tetragonal strontium manganese hafnium oxide (Sr$_{2}$MnHfO$_{6}$) (space group I4/m) by r²SCAN → energy of formation -3.14 eV/atom
chalcopyrite MgSiAs2 (space group I-42d) by r2SCAN+rVV10 → lattice thermal conductivity in its best direction at 300 K by the Boltzmann equation in r2SCAN 19.78 W/(m K)
monoclinic Li$_{2}$SiSe$_{3}$ (space group Cc), temperature: 300, mass of: Li, mass: 63.5 by Boltzmann equation in r2SCAN+rVV10, with Li's mass set to 63.5 → mean lattice thermal conductivity at 300 K by the Boltzmann equation in r2SCAN, with one element's mass changed 1.73 W/(m K), lattice thermal conductivity in its best direction at 300 K by the Boltzmann equation in r2SCAN, with one element's mass changed 2.05 W/(m K), lattice thermal conductivity in its worst direction at 300 K by the Boltzmann equation in r2SCAN, with one element's mass changed 1.46 W/(m K), ratio of the best direction's lattice thermal conductivity to the worst's at 300 K by the Boltzmann equation in r2SCAN, with one element's mass changed 1.40, mean lattice thermal conductivity with one isotope of each element at 300 K by the Boltzmann equation in r2SCAN, with one element's mass changed 1.77 W/(m K), mean width of the phonons, as a share of their frequency, at 300 K by the Boltzmann equation in r2SCAN, with one element's mass changed 2.60 %
tetragonal mercury zinc tin arsenide (HgZnSn$_{2}$As$_{4}$) (space group I$\bar{4}$), temperature: 300, mass of: Hg, mass: 112.4 by Boltzmann equation in r2SCAN+rVV10, with Hg's mass set to 112.4 (remark: without scattering by electrons) → lattice thermal conductivity along b at 300 K by the Boltzmann equation in r2SCAN, with one element's mass changed 5.39 W/(m K), lattice thermal conductivity along c at 300 K by the Boltzmann equation in r2SCAN, with one element's mass changed 4.97 W/(m K)
monoclinic Ca$_{2}$MnSbO$_{6}$ (space group C2/m) by r2SCAN+U → largest atomic moment 3.34 μB, magnetisation 0.00 T, lead of parallel spins over the best other order -4 meV per magnetic atom
monoclinic platinum thallium antimonide (Pt$_{2}$TlSb$_{3}$) (space group Pm) by r²SCAN → net moment 0.00 μB/atom
orthorhombic BaScPd$_{2}$ intermetallic (space group Pmmn) by r2SCAN+rVV10 → energy of formation -0.61 eV/atom
tetragonal Sc$_{5}$GeTe$_{4}$ (space group I4/m) by r2SCAN+rVV10 → width of the hyperbolic range of photon energy 0.00 eV, chroma C* 2, lightness L* 65.1, redness a* -2, yellowness b* 1, least plasma energy over polarisations 3.09 eV